An O atom (neighbours Zn at 1.98 Å (which has 4 O), Zn at 2.07 Å (4 O), In at 2.14 Å (6 O), In at 2.24 Å (5 O)) in amorphous indium gallium zinc oxide with an atomic ratio of In:Ga:Zn = 1:1:2 (melt-quench model no. 6, without defects, 1 eV smearing, energy calibration from the experimental ZnO peak position) was studied in LAK with a full core hole on r2SCAN geometries (remark: not checked against measurements; a learned potential made the glass), where its oxygen K-edge photoabsorption cross section at peak 1 of 4 equals 0.88 Mb, its O K-edge XANES peak height (absolute cross section, 2nd of 4 peaks) equals 0.92 Mb, its oxygen K-edge X-ray absorption cross section at peak 3 of 4 equals 0.31 Mb and its photoabsorption cross-section σ at O K-edge peak 4 of 4 equals 0.40 Mb.

Sc on Hf's site next to Si on Hf's site in HfO2 in Pca21 (charge 0, spin 1/2, about C1 symmetry, nucleus: Si with 6 O at 1.77 to 1.87 Å, part of the defect, 1.77 Å from the atom with the most spin) was studied in r2SCAN on HSE06 geometries (remark: a lower, rearranged state exists; the electron may be partly the host's own), where its Voronoi spin population of the atom equals -0.013 electrons.

A nearest-neighbor F_O–Y_Ge pair in α-quartz GeO2 (charge state 0) was studied in r²SCAN (remark: such values missed their lab check), where its O 1s binding energy shift relative to defect-free bulk in the initial-state approximation (single atom 2.5 Å from the defect centre) equals -1.46 eV, its Ge 2p binding energy shift relative to defect-free bulk in the initial-state approximation (single atom 2.7 Å from the defect centre) equals 0.82 eV, its O 1s binding energy shift relative to defect-free bulk in the initial-state approximation (single atom 2.7 Å from the defect centre) equals -1.41 eV, its O 1s binding energy shift relative to defect-free bulk in the initial-state approximation (single atom 2.8 Å from the defect centre) equals -1.42 eV, its O 1s binding energy shift relative to defect-free bulk in the initial-state approximation (single atom 2.9 Å from the defect centre) equals 0.35 eV and its O 1s binding energy shift relative to defect-free bulk in the initial-state approximation (single atom 3.1 Å from the defect centre) equals 0.50 eV.

Within PBE0-D3(BJ)//ωB97X-D3(BJ), the gas-phase ion-pair formation e⁻ + Zr(OMe)4(SMe2) → Zr(OMe)3(SMe2)⁺ + OCH3⁻ + e⁻ (remark: not checked against measurements) is found to have an E_th (thermochemical, 0 K) of 7.55 eV.

the aqueous oxidation of the Ge-H bond of GeH(SiH3)2-H (a cluster model of SiGe) by H2O2 with F⁻ (3 further explicit waters, etchant at 1 mol/L, its parts already together, one-step oxidation) was studied in PBE0-D3(BJ)/SMD//B3LYP-D4 (remark: this method missed its lab check; the change with temperature is unreliable; B3LYP-D4 and ωB97M-V disagree, so the saddle may be misplaced; ωB97M-V's barriers for Ge and SiGe are far above those from measured etch rates), where its base-10 logarithm of the per-bond Eyring rate in s⁻¹ at 80 °C and a pre-associated etchant concentration of 1 mol L⁻¹ equals -7.8.

Within r²SCAN, the S_Ge defect in Ge (Td-symmetric defect with net charge +1, using measured cell parameters) (remark: the cell may be too small) is found to have an average S–Ge bond length (4 bonds of the defect S, 64-site supercell, single k-point) of 2.519 Å and a net spin magnetic moment of 1 μ_B.

A C atom (bonded to O and 2 Co, and to N of the surface) of intact adsorbed dicobalt hexacarbonyl tert-butylacetylene on clean β-Si3N4(0001) surface (adsorbed at an areal density of 0.67/nm²) was studied in PBEsol ΔSCF on r2SCAN+rVV10 geometries (remark: its lab check passed, but had no case like this; the surface is metastable, as it has a lower form; partly dissociated, with a bond stretched by over 18%; at best metastable, as a reacted form is lower; a bond of the surface opens; less sure, as electrons probably drifted into a level that the hole pulls down), where its binding energy E_b of the carbon 1s level with respect to the vacuum level of the surface without adsorbates (calibrated to one measured line) equals 292.08 eV.

Within optB88-vdW//rev-vdW-DF2, the dissociation of adsorbed Al(CH3)2Cl into adsorbed Al(CH3)2 and Cl on the I-covered, Al-terminated Al3Ta(110) surface (5.7 I nm⁻²) (supercell area of 1.4 nm²) (remark: the same calculation in rev-vdW-DF2 missed its lab check on clean surfaces' barriers; the layer rearranges into a higher form than its reference, and a lower one may exist; any barrier to entering the layer is left out) is found to have a transition-state energy relative to the gas-phase reactant of -0.52 eV.

An O atom (bonded to 3 Ga at 1.81 to 1.91 Å) in amorphous InGaO_x (In/Ga = 1/2) (non-defective cell, melt-quench realization 7) was studied in HSE06 on r2SCAN geometries (remark: such values missed their lab check; a learned potential made the glass), where its nuclear quadrupole coupling constant C_Q of ¹⁷O equals 4.98 MHz.

Within r²SCAN, Cu3Sn in Pmmn, #59 (D0a, axes ordered b < c < a, shear system (010)[001] with the remaining five stress components relaxed) is found to have a shear modulus G at small strain of 58 GPa.

The band of the antisymmetric Mo-O stretch of O bonded to In and Mo (2 modes per cell) at the reacting site after the step MoO2Cl2 → MoO2Cl* + Cl* on bare bixbyite In2O3(111) (1.8 nm² surface cell) was studied in rev-vdW-DF2 (remark: other bonds also changed, which the equation doesn't show; the product may have lower forms), where its ⟨d⟩ of the stretching bonds equals 1.749 Å.

Within r2SCAN+rVV10, a surface Ta atom (bonded to H and 10 Ta, and to Si of the adsorbate; 0.1 Å above the adsorbate-free surface's top heavy atom; Ta-Ta 2.75 to 3.60 Å, Ta-adsorbate Si 2.50 Å) beside reacted SiH3(NiPr2) (split into C6H14NSi (on Ta) and 3 × H (on Ta)) on bare Ta(110) (coverage 0.81 per nm²) (remark: other products may be lower) is found to have a tantalum–hydrogen bond length of 2.01 Å.

Sb_i in amorphous NbN (seeded in the largest open-volume sites and relaxed, site-averaged) was studied in r²SCAN (remark: a learned potential made the glass), where its net atomic charge of Sb at its resting site from Bader analysis equals -0.65 e, its Bader volume of Sb at its equilibrium site equals 25.2 Å³, its magnetic moment of Sb at rest equals 0 μ_B and its nearest-neighbour distance from Sb at its equilibrium position equals 2.71 Å.

gaseous Fe(C13H15N2)2 (C13H15N2 has SMILES CC(C)(C)[N-]c1cccc2cccnc12) (of the crystal in space group C2/c, Z = 4 (primitive cell)) was studied in r2SCAN on an unrelaxed geometry taken from a crystal, where its energy of the S = 1 state relative to the S = 2 state equals 81 kJ mol⁻¹ and its energy of the S = 0 state relative to the S = 2 state equals 163 kJ mol⁻¹.

the elementary step Si2H6(ad) → SiH3SiH2(ad) + H(ad) on acac-modified Ir(211) (ligand density 1.6 nm⁻²) (1.82 nm² cell, acac: acetylacetonate) was studied in harmonic transition-state theory on RPBE//rev-vdW-DF2 (remark: the layer has a lower arrangement that the search missed; the search may have missed a lower arrangement of the layer; the saddle is mainly another motion than the bond's breaking; may be too fast, as any rise to the separated fragments isn't counted; a reactant or product has no intact minimum), where its log10(reaction probability per collision from the gas) at 300 °C, site blocking by the layer ignored equals -8.2.

Within HSE06 + one-dimensional multiphonon theory, the As_O defect in monoclinic ZrO2 (O site in a shell of 3 Zr, mean radius 2.09 Å, charge states +5 and +4 with net moments of 0 μB and 1 μB respectively, the +4 state being metastable) (remark: it has rearranged away from the named sites; one charge is never the lowest (negative U); from an extrapolated curve; other routes probably dominate; depends on where the coupling is taken; such values missed their lab check badly, and real capture can be far faster) is found to have an electron-capture cross section of the +5 charge state at 300 K, direct multiphonon process of 4e-18 cm², an electron-capture cross section of the +5 charge state at 150 K, direct multiphonon process of 2.1e-18 cm², an electron-capture cross section of the +5 charge state at 450 K, direct multiphonon process of 1.2e-17 cm², an electron capture coefficient C_n at 300 K by direct multiphonon capture, initial charge state +5 of 2.7e-11 cm³/s and a thermal activation energy of σ_n near 300 K, electron capture at q = +5 of 0.05 eV.